Calculations on Zn<sub>3</sub>BeS<sub>4</sub> in R3m, No. 160 with DFT (r2SCAN) yield a modulus of rigidity of 40 GPa and a Young's modulus of 102 GPa. With r²SCAN+rVV10, we obtain for LaRhTeO<sub>6</sub> in P-31c, No. 163 a mass per unit volume of 6.32 g/cm^3, an energy relative to the most stable decomposition products of -40 meV/atom and a cohesive energy (E<sub>coh</sub>) of 5.24 eV atom⁻¹. Calculations on the (112) surface of Ti<sub>2</sub>P in Pnma, No. 62 with DFT (r2SCAN) yield an electron work function of 3.7 eV. Calculations on K<sub>2</sub>HgSiTe<sub>4</sub> in I-42m, No. 121 with hybrid DFT (HSE06) yield a theoretical band-gap energy of 1.5 eV.